Computed values

CaIr₂Si₂ (I4/mmm, No. 139)
functional: r²SCAN, harmonic
lowest optical phonon at Γ (negative if imaginary) by r2SCAN: 132 cm⁻¹
highest phonon at Γ without the LO shift by r2SCAN: 454 cm⁻¹
lowest phonon among the waves that double the cell (negative if imaginary) by r2SCAN: 71 cm⁻¹
most imaginary phonon (negative, or 0 if there is none) by r2SCAN: 0 cm⁻¹
top of the phonon spectrum by r2SCAN: 454 cm⁻¹
mean phonon frequency by r2SCAN: 235 cm⁻¹